First-principles data

compound & symmetry & theory & magnetic moment [μB/atom] \\
\hline
YRh$_{5}$ & #191 & DFT-PBE & 0.0 \\
Li$_{5}$MnN$_{4}$ & #59 & DFT-PBE & 0.0 \\